Calculated properties

HSE06 predicts that near-interface V_O in a Hf₀.₅Zr₀.₅O₂/SiO₂/Si(001) heterostructure (2.2 Å into the amorphous SiO2 from interface 1, the upper (001) face of Si against SiO2, at a site bonded to 2 Si) (remark: one site in one model) has a net spin moment (charge state +1) of 1 μB, a shortest distance across the vacancy, Si-Si (charge state +1) of 2.93 Å and a largest Hirshfeld spin of one atom, on Si (charge state +1) of 0.61 μB. r²SCAN predicts that zirconium impurity at the (101̄1)[12̄10] symmetric tilt boundary in hexagonal close-packed ruthenium (substituting for Ru 1.9 Å from the boundary plane, one solute atom per 0.66 nm²) (remark: this method missed its lab check) has a segregation energy from a substitutional site in bulk Ru (negative if bound) of -0.07 eV. r²SCAN predicts that S at the asymmetric 31° grain boundary (-5 -3 4)/(-3 2 1) in θ-CuAl2 (lowest arrangement found, 3.63 solute atoms per nm²) (remark: the solute changed the boundary's structure; a lower structure may exist) has a shortest S-Al distance of 2.27 Å and a mean Voronoi volume of the S solute atoms of 19.8 Å³. HSE06 gives a pair made of Si-site Mg and an O monovacancy in α-quartz SiO₂ (in its lowest form at each charge) (remark: the supercell may bias an open shell's anisotropy; not checked against measurements) a change in formation energy at a hydrostatic volume change of -1.5% (charge -1, Fermi level at the valence band top) of 56 meV, a change in formation energy at a hydrostatic volume change of +1.5% (charge -1, Fermi level at the valence band top) of -60 meV, a change in formation energy at -2% biaxial strain in the (001) plane (charge -1, Fermi level at the valence band top) of 169 meV, a change in formation energy at +2% biaxial strain in the (001) plane (charge -1, Fermi level at the valence band top) of -213 meV, a change in formation energy at -1% strain under uniaxial stress along [100] in the most favourable orientation (charge -1, Fermi level at the valence band top) of 5 meV and a change in formation energy at +1% strain under uniaxial stress along [100] in the most favourable orientation (charge -1, Fermi level at the valence band top) of -84 meV. HSE06-D3(BJ)//r²SCAN+rVV10 gives the reaction In* + 3 HCl(g) + PMe3(g) → In vacancy holding 3 H + InCl3(PMe3)(g) at a top In atom (originally bonded to 5 O) on In₂O₃ (bixbyite), (111) surface, no adsorbates (1.78 nm² cell) (remark: not checked against measurements; the last uptake includes an O atom's return to its site) an overall reaction energy per atom removed of -3.06 eV. r²SCAN gives an O atom (bonded to 2 In and 1 Ga; 3.13 Å from the defect) at an O vacancy (charge +2; the missing O was bonded to 1 In, 1 Ga and 1 Zn; nearest metals Zn at 2.2 Å, Ga at 2.5 Å, In at 2.7 Å, Ga at 3.2 Å and In at 3.4 Å) in amorphous InGaZnO₄ cooled from the melt at 3 K/ps (remark: such values missed their lab check; a learned potential made the glass) a quadrupole coupling C_Q of ¹⁷O of 5.18 MHz and a field-gradient asymmetry η of 0.65. r²SCAN-D4//ωB97X-D3(BJ) gives the dissociative attachment process e + SiFClBr → F + SiClBr⁻ in the gas phase (remark: not checked against measurements) a thermochemical threshold energy at 0 K of 3.41 eV. PBEsol predicts that TlPt₅P (space group No. 123) (r2SCAN structure) has a mean Fermi velocity of 6.35 ×10⁵ m/s.